Computed values

compound, space group, case, method, remark, formation enthalpy [eV/atom]
Sc2Zr2Ag, I4/mmm, -, PBEsol, -, -0.12
orthorhombic Ti2NbGe6, C222, -, PET-OMAD-S (machine-learned potential), -, -0.50
LaIn6, P4/nbm, -, r²SCAN, -, -0.36
tetragonal Ta4Ir5, I4/mmm, -, rVV10, doubtful: it includes the strain energy of another functional's geometry, -0.53
tetragonal TiSiC2, P-4m2, -, r²SCAN+D3(BJ), -, -0.19
hexagonal Hf3Rh2NiGa3, P-62m, -, PBEsol, -, -0.79
monoclinic Ga2AlInSe6, Cm, -, SevenNet-0+D3(BJ) (machine-learned potential), -, -0.63
tetragonal YPd3Au4, I4/mmm, -, PBEsol, -, -0.43
monoclinic Hg2MgZn3SSe5, Cm, -, LDA, doubtful: it includes the strain energy of another functional's geometry, -0.57
hexagonal Nb4Co6GaGe, P-6m2, -, r²SCAN, -, -0.20
tetragonal Ta2WB2, P4/mbm, -, vdW-DF3-opt1, doubtful: it includes the strain energy of another functional's geometry, -0.68
trigonal Y3ScC2Se2, P3m1, -, PBEsol, -, -1.21
MoPd2, R-3m, -, MACE-MPA-0 (machine-learned potential), -, -0.04
tetragonal TiIrCoAl, P4mm, -, HSE06, doubtful: it includes the strain energy of another functional's geometry, -0.71
monoclinic InGa2Te2Se, Cm, "2D form, 1 layer thick", rev-vdW-DF2, -, -0.30
TmHg, Pm-3m, -, SevenNet-0 (machine-learned potential), -, -0.48
Mo3WSe8, Imm2, -, r²SCAN+D3(BJ)-ATM, doubtful: it includes the strain energy of another functional's geometry, -0.72
rhombohedral SrCdAsI, R-3m, "2D form, 1 layer thick", r²SCAN+D3(BJ), -, -1.28
tetragonal CoPdZn2, P4/mmm, -, r²SCAN, -, -0.22
orthorhombic TiSnS4, Imma, -, WC, doubtful: it includes the strain energy of another functional's geometry, -0.83
orthorhombic Hg6ZnCd5Se4Te8, Fmm2, -, SOGGA, doubtful: it includes the strain energy of another functional's geometry, -0.26
monoclinic Hf3TiS3Se5, Pm, "2D form, 1 layer thick", rVV10, -, -1.28
trigonal Eu2O2S, P-3m1, -, r²SCAN, -, -2.87
KRhSe2, R3m, -, r²SCAN, -, -0.87
cubic MgRh2In, Fm-3m, -, OFR2, doubtful: it includes the strain energy of another functional's geometry, -0.53
rhombohedral VP2S6, R3, "2D form, 1 layer thick", rVV10, -, -0.42
triclinic SrBi2HfS4O2, P1, -, PBEsol, -, -1.49
Bi5SbSe2Te7, Cm, -, r²SCAN+D3(BJ), -, -0.29
Ag3Hg2In3Te2Se6, P1, -, HSE06, -, -0.45
Zr2NiS4, Cm, -, HSE06, -, -1.55
V2Al3, C2/m, -, optPBE-vdW, -, -0.23
Hf2VN2, C2/m, -, PBEsol, -, -1.50